Computed values

Task: estimate the HSE06 on r2SCAN geometries result for a Ga atom (bonded to 4 O; 2.91 Å from the defect) at an O vacancy (charge +2; the missing O was bonded to 2 In and 1 Ga; nearest metals In at 2.4 Å, In at 2.5 Å, Ga at 2.9 Å, Ga at 3.0 Å and Zn at 3.1 Å) in low-density a-InGaZnO4 (ρ = 5.53 g/cm³) (remark: such values missed their lab check; a learned potential made the glass).
Answer: quadrupole coupling C_Q of ⁷¹Ga 14.8 MHz

Task: estimate the LAK on r2SCAN geometries result for a Ga atom (bonded to 4 O; 3.68 Å from the defect) at interstitial H (charge -1; as H on metal; nearest metals Ga at 1.6 Å, Ga at 2.5 Å, Zn at 2.8 Å, Zn at 2.9 Å and Zn at 3.4 Å) in a-InGaZnO (In:Ga:Zn = 1:3:2) (remark: such values missed their lab check; a learned potential made the glass; usually not the lowest form at this charge; includes a lasting rearrangement of the glass).
Answer: quadrupole coupling C_Q of ⁷¹Ga 19.8 MHz

Task: estimate the HSE06 on r2SCAN geometries result for a Ga atom (bonded to 4 O; 3.79 Å from the defect) at an O vacancy holding two H (charge 0; as two H on metals; the missing O was bonded to 2 Ga and 1 Zn; nearest metals Ga at 1.8 Å, Zn at 1.9 Å, Ga at 2.2 Å, Zn at 3.2 Å and Ga at 3.2 Å) in amorphous Ga-Zn mixed oxide with a molar Ga-to-Zn ratio of 1:1 (remark: such values missed their lab check; a learned potential made the glass).
Answer: quadrupole coupling C_Q of ⁷¹Ga 5.8 MHz

Q: What does r2SCAN give for a Ga atom (bonded to 4 O at 1.81 to 1.90 Å) (the lower in coupling of 2 such) in a-InGaZnO (In:Ga:Zn = 2:3:1) (defect-free, quenched sample 2) (remark: such values missed their lab check; a learned potential made the glass)?
A: The quadrupole coupling C_Q of ⁷¹Ga is 15.7 MHz and the field-gradient asymmetry η is 0.31.

Q: What does r2SCAN give for a Ga atom (bonded to 4 O; 2.89 Å from the defect) at an O vacancy (charge +2; the missing O was bonded to 1 In and 3 Ga; nearest metals In at 2.0 Å, Ga at 2.3 Å, Ga at 2.5 Å, Ga at 2.6 Å and Ga at 2.9 Å) in amorphous In-Ga mixed oxide with a molar In-to-Ga ratio of 1:1 (remark: such values missed their lab check; a learned potential made the glass)?
A: The quadrupole coupling C_Q of ⁷¹Ga is 32.9 MHz and the field-gradient asymmetry η is 0.78.

Q: What does r2SCAN give for a Ga atom (with a share of the trapped electrons; neighbours O at 1.86, 1.90 and 1.97 Å; nearest metal Zn at 2.46 Å; 3.35 Å from the defect) at interstitial H (charge -1; as a hydroxyl; nearest metals Ga at 2.3 Å, Zn at 2.8 Å, Ga at 3.0 Å, Ga at 3.1 Å and Ga at 3.1 Å) in amorphous Ga-Zn mixed oxide with a molar Ga-to-Zn ratio of 5:1 (remark: such values missed their lab check; a learned potential made the glass; metals trap two of the electrons, and in HSE06 such forms are almost never as stable as charge +1)?
A: The quadrupole coupling C_Q of ⁷¹Ga is -27.1 MHz and the field-gradient asymmetry η is 0.77.

Q: What does HSE06 on r2SCAN geometries give for a Ga atom (bonded to 4 O at 1.79 to 1.93 Å) in amorphous Ga-Zn mixed oxide with a molar Ga-to-Zn ratio of 1:2 (defect-free, quenched sample 2) (remark: such values missed their lab check; a learned potential made the glass)?
A: The quadrupole coupling C_Q of ⁷¹Ga is -21.7 MHz.

Q: What does r2SCAN give for a Ga atom (bonded to 5 O; to 6 O without the defect; 2.28 Å from the defect) at an O vacancy holding one H (charge +1; as H on metal; the missing O was bonded to 3 Ga; nearest metals Ga at 1.8 Å, Ga at 2.2 Å, Ga at 2.3 Å, Ga at 2.8 Å and Ga at 3.4 Å) in amorphous In-Ga oxide (In:Ga = 1:5) (remark: such values missed their lab check; a learned potential made the glass)?
A: The quadrupole coupling C_Q of ⁷¹Ga is -20.5 MHz and the field-gradient asymmetry η is 0.49.

Task: estimate the LAK on r2SCAN geometries result for a Ga atom (bonded to 4 O; 3.61 Å from the defect) at an O vacancy holding one H (charge -1; as H on metal; the missing O was bonded to 2 Ga and 2 Zn; nearest metals Ga at 1.8 Å, Ga at 2.2 Å, Zn at 2.4 Å, Zn at 2.6 Å and Zn at 2.9 Å) in a-InGaZnO (In:Ga:Zn = 1:3:6) (remark: such values missed their lab check; a learned potential made the glass; metals trap two of the electrons, and in HSE06 such forms are almost never as stable as charge +1; the sign means little, as η is near 1).
Answer: quadrupole coupling C_Q of ⁷¹Ga 9.3 MHz

Task: estimate the r2SCAN result for a Ga atom (bonded to 4 O at 1.78 to 1.88 Å) in amorphous In-Ga mixed oxide with a molar In-to-Ga ratio of 3:1 (defect-free, quenched sample 4) (remark: such values missed their lab check; a learned potential made the glass).
Answer: quadrupole coupling C_Q of ⁷¹Ga 27.9 MHz and field-gradient asymmetry η 0.66

Q: What does r2SCAN give for a Ga atom (bonded to 4 O; 3.81 Å from the defect) at interstitial H (charge -1; as H on metal; nearest metals In at 1.8 Å, In at 2.6 Å, In at 3.2 Å, In at 3.4 Å and Ga at 3.4 Å) in amorphous In-Ga-Zn oxide (In:Ga:Zn = 1:2:1) (remark: such values missed their lab check; a learned potential made the glass; usually not the lowest form at this charge)?
A: The quadrupole coupling C_Q of ⁷¹Ga is 12.2 MHz and the field-gradient asymmetry η is 0.56.

Task: estimate the HSE06 on r2SCAN geometries result for a Ga atom (bonded to 5 O; 3.48 Å from the defect) at an O vacancy holding two H (charge +2; as one H on metal and a hydroxyl; the missing O was bonded to 3 Ga; nearest metals Ga at 1.8 Å, Ga at 1.9 Å, Ga at 2.4 Å, Ga at 3.1 Å and Ga at 3.5 Å) in amorphous Ga2O3 (remark: such values missed their lab check; a learned potential made the glass).
Answer: quadrupole coupling C_Q of ⁷¹Ga -17.2 MHz

Task: estimate the r2SCAN with semicore states result for a Ga atom (bonded to 4 O at 1.81 to 1.88 Å) (the higher in coupling of 2 such) in amorphous In-Ga mixed oxide with a molar In-to-Ga ratio of 1:2 (defect-free, quenched sample 1) (remark: such values missed their lab check; a learned potential made the glass).
Answer: quadrupole coupling C_Q of ⁷¹Ga -12.5 MHz

Task: estimate the HSE06 on r2SCAN geometries result for a Ga atom (bonded to 4 O and 1 H; to 4 O without the defect; 1.79 Å from the defect) at interstitial H (charge -1; as H on metal; nearest metals Zn at 1.6 Å, Ga at 1.8 Å, Ga at 2.7 Å, Ga at 3.4 Å and Ga at 3.4 Å) in amorphous In-Ga-Zn oxide (In:Ga:Zn = 1:4:1) (remark: such values missed their lab check; a learned potential made the glass; usually not the lowest form at this charge).
Answer: quadrupole coupling C_Q of ⁷¹Ga 9.9 MHz

Task: estimate the r2SCAN result for a Ga atom (neighbours O at 1.83, 1.86 and 1.88 Å; H at 1.57 Å; nearest metal In at 3.05 Å; 1.57 Å from the defect) at an O vacancy holding one H (charge -1; as H on metal; the missing O was bonded to 1 In, 1 Ga and 1 Zn; nearest metals In at 1.7 Å, In at 2.0 Å, In at 2.3 Å, Zn at 2.3 Å and Zn at 3.7 Å) in a-InGaZnO (In:Ga:Zn = 5:1:6) (remark: such values missed their lab check; a learned potential made the glass; the structure isn't a minimum in HSE06; metals trap two of the electrons, and in HSE06 such forms are almost never as stable as charge +1).
Answer: quadrupole coupling C_Q of ⁷¹Ga -17.6 MHz and field-gradient asymmetry η 0.53

Task: estimate the r2SCAN result for a Ga atom (bonded to 5 O; 3.98 Å from the defect) at an O vacancy holding two H (charge +2; as one H on metal and a hydroxyl; the missing O was bonded to 3 In; nearest metals In at 2.0 Å, In at 2.2 Å, In at 2.2 Å, Ga at 3.0 Å and Zn at 3.1 Å) in a-InGaZnO (In:Ga:Zn = 4:2:3) (remark: such values missed their lab check; a learned potential made the glass).
Answer: quadrupole coupling C_Q of ⁷¹Ga 15.3 MHz and field-gradient asymmetry η 0.65